formula	case	theory	remark	result
two-atom system of uncharged He and Se in free space	head-on impact, CM-frame energies, lowest electronic state obtained	scalar-relativistic CCSD(T)	not checked against measurements	closest-approach distance at 1 eV 1.926 Å; closest-approach distance at 3 eV 1.341 Å; closest-approach distance at 10 eV 1.036 Å; closest-approach distance at 30 eV 0.818 Å; closest-approach distance at 100 eV 0.593 Å; closest-approach distance at 300 eV 0.3943 Å
two-atom system of uncharged C and Ge in free space	head-on impact, CM-frame energies, lowest electronic state obtained	scalar-relativistic r²SCAN	not checked against measurements	closest-approach distance at 1 eV 1.356 Å; closest-approach distance at 3 eV 1.295 Å; closest-approach distance at 10 eV 1.167 Å; closest-approach distance at 30 eV 0.987 Å; closest-approach distance at 100 eV 0.746 Å; closest-approach distance at 300 eV 0.545 Å
two-atom system of uncharged Mn and Ru in free space	head-on impact, CM-frame energies, lowest electronic state obtained	scalar-relativistic PBE0	not checked against measurements	closest-approach distance at 1000 eV 0.597 Å; closest-approach distance at 3000 eV 0.4171 Å
two-atom system of uncharged P and Lu in free space	head-on impact, CM-frame energies, lowest electronic state obtained	scalar-relativistic CCSD(T)	not checked against measurements	closest-approach distance at 1 eV 1.821 Å; closest-approach distance at 3 eV 1.736 Å; closest-approach distance at 10 eV 1.555 Å; closest-approach distance at 100 eV 1.042 Å; closest-approach distance at 300 eV 0.799 Å; closest-approach distance at 1000 eV 0.566 Å
two-atom system of uncharged Ba and Bi in free space	head-on impact, CM-frame energies, lowest electronic state obtained	scalar-relativistic CCSD(T)	not checked against measurements; lacks spin-orbit coupling, which matters here	closest-approach distance at 1 eV 2.461 Å; closest-approach distance at 3 eV 2.295 Å; closest-approach distance at 10 eV 2.022 Å; closest-approach distance at 30 eV 1.715 Å; closest-approach distance at 100 eV 1.368 Å
two-atom system of uncharged H and Rb in free space	head-on impact, CM-frame energies, lowest electronic state obtained	scalar-relativistic ωB97M-V	not checked against measurements	closest-approach distance at 1000 eV 0.175 Å; closest-approach distance at 3000 eV 0.0918 Å
an isolated pair of neutral K and Mo atoms	lowest electronic state found, head-on collision, by centre-of-mass energy	scalar-relativistic CCSD(T)	not checked against measurements; less sure, as one determinant describes the pair poorly	closest-approach distance at 1 eV 2.283 Å; closest-approach distance at 3 eV 2.008 Å
two-atom system of uncharged Ar and Ru in free space	head-on impact, CM-frame energies, lowest electronic state obtained	scalar-relativistic Hartree-Fock	not checked against measurements	closest-approach distance at 1 eV 2.406 Å; closest-approach distance at 3 eV 2.040 Å; closest-approach distance at 10 eV 1.677 Å; closest-approach distance at 30 eV 1.357 Å; closest-approach distance at 100 eV 1.041 Å; closest-approach distance at 300 eV 0.806 Å